* ScOsGe (space group P-62m): r²SCAN maximum phonon energy 42 meV
* half-Heusler YNiBi, holes in the valence band: HSE06+SOC Seebeck coefficient α for a doping density of 1e+18/cm³ at 600 K 11 μV K⁻¹, Seebeck coefficient α for a doping density of 1e+19/cm³ at 600 K 87 μV K⁻¹, Seebeck coefficient α for a doping density of 1e+20/cm³ at 600 K 120 μV K⁻¹
* orthorhombic Mg3Ta2O8 (space group Cmce): r²SCAN vibrational free energy F_vib at T = 50 K 72 meV atom⁻¹, vibrational free energy F_vib at T = 100 K 71 meV atom⁻¹, vibrational free energy F_vib at T = 200 K 63 meV atom⁻¹, vibrational free energy F_vib at T = 298 K 48 meV atom⁻¹, vibrational free energy F_vib at T = 600 K -33 meV atom⁻¹, vibrational free energy F_vib at T = 1000 K -194 meV atom⁻¹
* monoclinic YTiO3F (space group C2/m): r²SCAN phonon cutoff frequency 845 cm⁻¹, zone-center wavenumber νLO of the highest longitudinal mode 845 cm⁻¹, average phonon frequency ⟨ω⟩ 350 cm⁻¹, Debye temperature from the mean phonon frequency 671 K, width of the widest forbidden frequency range between phonon bands 0 cm⁻¹, zero-point energy (ZPE) 65.0 meV atom⁻¹
* tetragonal Ag2ScInS4 (space group I-4): r²SCAN square root of the per-axis mean-square displacement (MSD) of Ag at 0 K 0.059 Å, square root of the per-axis mean-square displacement (MSD) of Sc at 0 K 0.052 Å, square root of the per-axis mean-square displacement (MSD) of In at 0 K 0.045 Å, square root of the per-axis mean-square displacement (MSD) of S at 0 K 0.057 Å
* monoclinic Cu2NiSiO5 (space group C2/m): r2SCAN+U and HSE06 highest LO frequency of the IR-active modes 1017 cm⁻¹
* tetragonal Bi2NiO6 (space group P42/mnm), Ni 2p, reference: NiAl, in space group 221: r²SCAN binding energy relative to the Fermi level 853.13 eV, core-level ΔEb 0.33 eV, initial-state shift -0.64 eV, final-state relaxation component of ΔBE 0.97 eV
* tetragonal CuGaGeS4 (space group I-4): r²SCAN (remark: signs depend on the cell's orientation) piezoelectric strain tensor component d14 2.1 pC/N, piezoelectric strain tensor component d15 1.8 pC/N, piezoelectric strain tensor component d31 0.2 pC/N, piezoelectric strain tensor component d36 2.6 pC/N
* orthorhombic Ba(BF4)F (space group Pmn21): r²SCAN average volume per atom 13.6 Å3/atom
* monoclinic Pb2UTeO8 (space group P21/c), at 300 K: r²SCAN lattice thermal conductivity along the a axis 2.1 W/m·K, lattice thermal conductivity along the b axis 2.3 W/m·K, c-axis phonon thermal conductivity kph 2.3 W/m·K
* orthorhombic LaCoB3O7 (space group Cmme): r2SCAN+U average La vibrational frequency ωav 126 cm⁻¹, average Co vibrational frequency ωav 235 cm⁻¹, average B vibrational frequency ωav 824 cm⁻¹, average O vibrational frequency ωav 556 cm⁻¹
* tetragonal AgMg2AlTe4 (space group I-42m), holes in the valence band: r2SCAN+SOC Seebeck coefficient α for a doping density of 1e+18/cm³ at 300 K 491 μV K⁻¹, Seebeck coefficient α for a doping density of 1e+19/cm³ at 300 K 302 μV K⁻¹, Seebeck coefficient α for a doping density of 1e+20/cm³ at 300 K 152 μV K⁻¹, Seebeck coefficient α for a doping density of 1e+21/cm³ at 300 K 54 μV K⁻¹